Simulation summary

Q: What does r2SCAN molecular dynamics give for the recoil ejection of HfF2 from the surface of reconstructed bare monoclinic HfO2(001) with O then replaced by 2 F at 2.8 per nm² (Hf at z_top − 1.21 Å (z_top = highest atom), HfF2 kicked as one unit along the outward normal with its shared ligands, bonded to the surface via 4 Hf-O and 2 F-Hf, A = 1.06 nm², T = 0 K, 21.6 eV recoil, single trajectory, fragment = kicked atoms + ligands that went with them − any that came off)?
A: The force pulling the departing fragment back (at 113.37 fs) is 3.60 eV/Å, the force pulling the departing fragment back (at 140.59 fs) is 3.56 eV/Å, the force pulling the departing fragment back (at 169.65 fs) is -0.02 eV/Å and the force pulling the departing fragment back (at 201.2 fs) is -1.58 eV/Å.

Q: What does r2SCAN molecular dynamics give for the recoil ejection of Al2Cl5 from the surface of hydroxylated α-Al2O3(0001), with 15.3 bridging OH per nm², then modified (OH replaced by Cl: 15.3 per nm²) (E_recoil = 3.395 eV applied to Al2Cl5 as a whole along the outward surface normal, 2 Al-Cl surface bonds, Al 1.71 Å below the topmost atom, 1.37 nm² cell, 0 K, single trajectory, desorbing fragment = kicked atoms and any ligands dragged along, minus those lost)?
A: The force pulling the departing fragment back (at 32.04 fs) is 1.02 eV/Å, the force pulling the departing fragment back (at 65.04 fs) is 0.68 eV/Å, the force pulling the departing fragment back (at 98.04 fs) is 0.63 eV/Å, the force pulling the departing fragment back (at 137.04 fs) is 0.43 eV/Å, the force pulling the departing fragment back (at 176.04 fs) is 0.63 eV/Å and the force pulling the departing fragment back (at 218.04 fs) is 0.53 eV/Å.